[r2SCAN] wurtzite GaN in P63mc, B on Ga's site next to interstitial N, charge 0, Cs symmetry, local vibrational mode: the 4th highest of 10 (remark: may lie within the host's longitudinal optical band): mode kinetic energy fraction on N at 1.66 Å from the defect's B = 0.55, fraction of the mode's kinetic energy localized on the defect's B atom = 0.21, fraction of the mode's kinetic energy on an N atom 1.64 Å from the defect's B (larger fraction of 2 such atoms) = 0.02, mode kinetic energy fraction on N at 1.64 Å from the defect B atom (lower value of 2 such neighbors) = 0.02, vibration angle of the defect's B atom with respect to the c-axis = 89 °